First-principles data

| crystal | symmetry | functional | E_f [eV/atom] | experiment |
|---|---|---|---|---|
| ClNbO₂ | No. 11 | r2SCAN+D4 | -2.52 | - |
| CuMg₂P₃Sr₂ | No. 194 | r2SCAN+rVV10 | -1.07 | - |
| AgBe₇₁ | No. 189 | PBEsol | 0.01 | - |
| Eu₂F₂N | No. 164 | r2SCAN | -2.89 | - |
| AlGeTc | No. 43 | r2SCAN | -0.44 | - |
| Pt3AuBi8 | R-3 | r2SCAN+rVV10 | -0.20 | - |
| F₂O₂U | No. 166 | HSE06+D3 | -3.42 | formation enthalpy = -1648.1 kJ/mol, or -3.4163 eV/atom (298.15 K) |
| N₅Ti₄ | No. 12 | r2SCAN | -1.74 | - |
| La₂NSe | No. 166 | r2SCAN | -1.88 | - |
| NdCuSi | I41md | PBEsol | -0.62 | - |
| TeZr | No. 129 | PBE | -0.87 | - |
| AcGeNi | No. 129 | r2SCAN+rVV10 | -0.62 | - |